Simulation summary

Within LAK ΔSCF on r²SCAN geometries, a Zn atom (with a share of the trapped electrons; neighbours O at 1.94, 2.08 and 2.32 Å; H at 1.75 Å; nearest metal Ga at 2.53 Å; 1.33 Å from the defect) at an O vacancy holding one H (charge -1; as H on metal; the missing O was bonded to 1 In, 1 Ga and 2 Zn; nearest metals Zn at 1.3 Å, Ga at 1.9 Å, Zn at 1.9 Å, In at 2.6 Å and Ga at 3.2 Å) in amorphous phase of InGaZnO4 (3 K/ps quench) (remark: not checked against measurements; a learned potential made the glass; it may ionize in a larger cell; metals trap two of the electrons, and in HSE06 such forms are almost never as stable as charge +1; without the cell's charged background, about 0.2 eV higher per unit of positive charge) is found to have a core-level Zn 2p binding-energy shift (relative to its element's mean in the defect-free film) of -0.10 eV.